Calculated properties

initially bare Al(111), then modified (added Cl: 4.8 per nm²), recoil ejection of Cl from the surface, kick along the outward normal to the Cl atom, which has 1 Cl-Al bond to the surface and is outermost, 0.83 nm² cell at 0 K, one trajectory after a recoil of 6.594 eV | r²SCAN molecular dynamics | normal kinetic energy of the Cl atom at 9.07 fs 5.45 eV | normal kinetic energy of the Cl atom at 19.7 fs 3.87 eV | normal kinetic energy of the Cl atom at 32.45 fs 2.61 eV | normal kinetic energy of the Cl atom at 45.23 fs 1.89 eV | normal kinetic energy of the Cl atom at 63.21 fs 1.40 eV | normal kinetic energy of the Cl atom at 80.18 fs 1.16 eV